Calculated properties

WC run on ordered Mg0.75Zn0.25O in Pmm2, no. 25 finished: computed smallest valence-to-conduction band gap at the same k-point = 2.751 eV
DFT-PBEsol run on Mo1 Re1 S6 Ti1 in P3m1, no. 156 finished: magnetization M = 0.0 Bohr magnetons per atom
DFT-r2SCAN run on ordered AlP0.4As0.2Sb0.4 in I-4m2, no. 119 finished: average electron effective mass = 0.34 m_e
HSE06+BSE run on PbHfO3 in R3m, -2.25% biaxial strain in the (0001) plane, other dimensions held finished: n(589 nm) with excitonic effects = 2.591